[HSE06] Al₈SbAs₇ (F-43m), Sc_Al center, ordered alloy, 16e site, 4 As neighbours at a mean 2.48 Å: minimum Sc–As interatomic distance in charge state 0 = 2.61 angstrom, displacement of Sc from the lattice site in charge state 0 = 0.04 angstrom
[r2SCAN] cubic boron arsenide (F-43m), Sc_B center: minimum Sc–As interatomic distance in charge state +2 = 2.38 angstrom, displacement of Sc from the lattice site in charge state +2 = 0.85 angstrom, minimum Sc–B interatomic distance in charge state +1 = 2.32 angstrom, displacement of Sc from the lattice site in charge state +1 = 1.68 angstrom, minimum Sc–As interatomic distance in charge state 0 = 2.34 angstrom, displacement of Sc from the lattice site in charge state 0 = 1.20 angstrom